Simulation summary

[DFT-r2SCAN] Si dangling bond (backed by two O and one Si) with added S near the interface of SiO2 on Si(001) (model 2), d_int = 0.9 Å (in a-SiO2, from interface #1) (remark: one site in one model; the defect moves or rebonds away from this site; the site was built around H, so may be tight; a lower structure may be missing; the passivant also bonds to other atoms; includes a wider rearrangement of the stack; not checked against measurements): BE relative to gas-phase atomic S (EF = (EC + EV)/2 of Si, positive = favorable binding) = 3.14 eV, Eb vs. free S atom (EF = EC of Si, positive if bound) = 3.90 eV